the (0001) ZnWN₂ surface in #160 was studied in r²SCAN (remark: may be polar), where its surface energy σ equals 1.69 J m⁻². Within r²SCAN, the (0001) surface of K3TlTi2Nb2Te8 in P-3m1 is found to have a surface energy σ of 0.18 J m⁻². Within r2SCAN+rVV10, the (21-34) Sn₂TeS surface in #166 is found to have a surface energy σ of 0.35 J m⁻². the (111) Ni₃CuAl₄ surface in #123 (spin-paired calculation) was studied in r²SCAN, where its surface energy σ equals 1.75 J m⁻². the (001) hafnium dinitride surface in #140 was studied in r²SCAN, where its surface energy σ equals 1.17 J m⁻². Within r²SCAN, the (011) Li₂RuTaO₆ surface in #7 is found to have a surface energy σ of 1.12 J m⁻². The (001) surface of Mn5BeB2 in I4/mcm was studied in r²SCAN, where its surface energy σ equals 2.31 J m⁻². the (0001) ilmenite-type manganese metagermanate surface was studied in r2SCAN+U, where its surface energy σ equals 0.81 J m⁻². Within r2SCAN+rVV10, the (100) sulvanite-type copper tantalum selenide surface in #215 is found to have a surface energy σ of 0.60 J m⁻². Within r²SCAN, the (107) Co₂Be surface in #139 is found to have a surface energy σ of 2.57 J m⁻². Within r²SCAN, the (110) surface of Mg3ZnS4 in P-43m is found to have a surface energy σ of 0.64 J m⁻². The (100) surface of LiBSe2O8 in P-4 was studied in r²SCAN (remark: may be polar), where its surface energy σ equals 0.61 J m⁻². Within r²SCAN, the (100) SrLaAlTiO₆ surface in #216 (remark: may be polar) is found to have a surface energy σ of 1.57 J m⁻². the (0001) Co₄NiIr₅ surface in #160 was studied in r²SCAN, where its surface energy σ equals 1.87 J m⁻². Within r²SCAN, the (01-18) surface of Nb15Al3Sn2 in R-3 is found to have a surface energy σ of 2.12 J m⁻². The (10-12) surface of NbMn2 in P63/mmc was studied in r²SCAN, where its surface energy σ equals 2.47 J m⁻². The (21-31) surface of HfCrAs in P-62m was studied in r²SCAN, where its surface energy σ equals 1.64 J m⁻². Within PBEsol, the (001) NaCa₃Mn₈Si₈ surface in #123 is found to have a surface energy σ of 1.26 J m⁻². The (100) surface of Ca2ReO4 in Pbca was studied in r²SCAN, where its surface energy σ equals 1.34 J m⁻². The (0001) surface of Mg2Mn3O8 in R-3m was studied in r²SCAN, where its surface energy σ equals 0.97 J m⁻². the (110) LiMnCoGe surface in #216 was studied in r²SCAN, where its surface energy σ equals 1.38 J m⁻². Within r²SCAN, the (111) TaMnCo₂ surface in #225 is found to have a surface energy σ of 3.00 J m⁻². Within r2SCAN+rVV10, the (0001) CsBa₂Au₂Bi surface in #164 is found to have a surface energy σ of 0.41 J m⁻². Within r²SCAN, the (311) Ta₄Mn₅CoAl₂ surface in #38 is found to have a surface energy σ of 2.61 J m⁻².